DFT results

[r2SCAN] (0001) Ti2InN surface (No. 194), top layer Ti, then N and, on the other side, top layer In, then Ti: mean surface excess energy per unit area = 1.92 J/m2, average of the principal surface stresses (mean of both faces, tension positive) = 2.2 N/m
[r2SCAN] (100) ScRu2Al surface (No. 123), top layer RuAl, then ScRu and, on the other side, top layer ScRu, then RuAl: mean surface excess energy per unit area = 2.25 J/m2, average of the principal surface stresses (mean of both faces, tension positive) = 3.0 N/m